{"formula": "gaseous TiH3⁺", "case": "rearranged, cation of: titanium trihydride", "xc": "ωB97M-V//ωB97X-D3(BJ)", "ground state multiplicity M": 3}
{"formula": "the aqueous half-reaction [MoO(OH)(H2O)4]²⁺ + H⁺ + e⁻ ⇌ [MoO(H2O)5]²⁺", "xc": "ωB97M-V/SMD//B3LYP-D4 with 12 explicit outer waters", "remark": "the method's mean absolute error on like measurements is 0.19 V; a structure keeps a stray imaginary mode", "standard half-cell reduction potential versus SHE [V]": 0.18}
{"formula": "reaction CoCp(CO)2(g) + 2 SiH2I2(g) → CoSi2(s) + 5/2 C2H2(g) + 2 CO(g) + 4 HI(g)", "xc": "rev-vdW-DF2", "remark": "this method missed its lab check, putting depositions too far uphill", "reaction energy (electronic) [eV]": 7.89, "Gibbs reaction energy at 200 °C, all gases at 1 bar each [eV]": 3.70, "Gibbs reaction energy at 300 °C, all gases at 1 bar each [eV]": 2.93, "Gibbs reaction energy at 400 °C, all gases at 1 bar each [eV]": 2.16}
{"formula": "the gas-phase dissociation SnMe(NH2)⁻ → Sn(NH2)⁻ + CH3", "xc": "ωB97M-V//ωB97X-D3(BJ)", "remark": "not checked against measurements", "E_diss at 0 K [eV]": 2.27}
{"formula": "splitting of surface-bound BO into adsorbed boron and oxygen atoms on Si-terminated NiSi2(111)", "xc": "harmonic transition-state theory on RPBE//rev-vdW-DF2", "log₁₀ of the forward rate constant kf (s⁻¹) at 200 °C": -10.0, "log₁₀ of the forward rate constant kf (s⁻¹) at 300 °C": -5.9, "log₁₀ of the forward rate constant kf (s⁻¹) at 400 °C": -3.1, "common logarithm of the rate constant of the back reaction in s⁻¹ per site, at 300 °C and unit coverages": 7.5}
{"formula": "process SiH2(OH2)(g) + e⁻ → SiH(OH2)(g) + H⁺(g) + 2e⁻", "xc": "B2GP-PLYP-D3(BJ)//ωB97X-D3(BJ)", "remark": "not checked against measurements", "Eth (thermochemical, 0 K) [eV]": 16.78}
{"formula": "cyclo[C(CH)CHCHCHCHCH]* + O* → cyclo[C(C)CHCHCHCHCH]* + OH* on Mo(110)", "xc": "rev-vdW-DF2", "remark": "not checked against measurements", "surface reaction energy ΔE, each adsorbate in its own cell [eV]": 0.86}
{"formula": "cubic Cu (copper)", "sg": "No. 225", "case": "Cr_Cu at the ISF on the (111) plane", "xc": "DFT (r2SCAN)", "remark": "not checked against measurements", "E_seg at the site nearest the fault plane, negative for binding [eV]": -0.011}
{"formula": "the gas-phase dissociation SiFBrI2⁺ → SiBrI2 + F⁺", "xc": "ωB97M-V//ωB97X-D3(BJ)", "remark": "not checked against measurements", "E_diss at 0 K [eV]": 14.14}
{"formula": "hydroxylated α-Al2O3(0001), with 15.3 bridging OH per nm², after replacing 5.1 OH per nm² by F", "case": "1.37 nm² cell", "xc": "r²SCAN+rVV10", "mean Bader charge of added F bonded to 2 Al [e]": -0.91, "average F-Al distance for added F with 2 bonded Al neighbors [Å]": 1.843}
{"formula": "intermediate complex in the ligand exchange MoF6 + Al(CH3)2Cl → MoClF5 + Al(CH3)2F in the gas phase", "case": "singlet, with both the old and the new bonds", "xc": "PBE0-D3(BJ)//ωB97X-D3(BJ)", "remark": "not checked against measurements", "relative enthalpy at 298 K (vs. separated reactants) [kJ/mol]": -31.2}
{"formula": "a-InGaZnO4 (cooling rate 270 K/ps)", "case": "Ga atom (bonded to 5 O; to 4 O without the defect; 2.69 Å from the defect) at an O vacancy (charge 0; the missing O was bonded to 1 Ga and 2 Zn; nearest metals Ga at 1.5 Å, Zn at 1.7 Å, Zn at 1.9 Å, Ga at 2.7 Å and Ga at 2.7 Å)", "xc": "DFT (r2SCAN)", "remark": "such values missed their lab check; a learned potential made the glass; includes a lasting rearrangement of the glass", "NQCC C_Q for Ga-71 [MHz]": -25.1, "electric-field-gradient (EFG) asymmetry η": 0.78}
{"formula": "amorphous oxide with a metal composition of In:Ga:Zn = 1:2:1", "case": "O atom (bonded to 1 In and 3 Zn; 2.95 Å from the defect) at interstitial H (charge -1; as a hydroxyl; nearest metals Zn at 2.3 Å, Zn at 2.4 Å, Ga at 2.5 Å, In at 2.7 Å and In at 3.0 Å)", "xc": "HSE06 on r²SCAN geometries", "remark": "such values missed their lab check; a learned potential made the glass; metals trap two of the electrons, and in HSE06 such forms are almost never as stable as charge +1", "oxygen-17 quadrupolar coupling C_Q [MHz]": -1.51}
{"formula": "monoclinic (P21/c) ZrO2 with Gd on 12.5% of the cation sites and compensating vacancies on 3.12% of the O sites", "case": "stress-free, one quasi-random Zr28Gd4O62 cell", "xc": "HSE06 on r²SCAN+rVV10 geometries", "remark": "not checked against measurements; a more distorted form of the stress-free polar phase is lower; 4f levels left out", "ΔE_HOMO relative to the polar Pca2_1 phase, aligned at the anions [eV]": -0.05, "ΔE_CBM vs polar Pca21 phase (anion alignment) [eV]": 0.03}
{"formula": "H interstitial near the Al2O3–Si(001) interface", "case": "0.2 Å into the Si from interface 2, the lower (001) face of Si against Al2O3, bonded to 1 O at charge +1, bonded to 1 Si at charge -1", "xc": "DFT (r2SCAN)", "remark": "one site in one model; not converged with the cell's size; its depth differs with its charge; the same calculation in HSE06 missed its lab check", "effective correlation energy U for defect charge q = 0 [eV]": -0.79}
{"formula": "H interstitial in amorphous In-Ga-Sn-O (In:Ga:Sn = 4:1:1)", "case": "155-atom sample no. 1", "xc": "DFT (r2SCAN)", "remark": "a learned potential made the glass; the activation energy is too high, to judge by measurements", "long-range diffusion barrier relative to the most stable site, q = +1 [eV]": 1.43}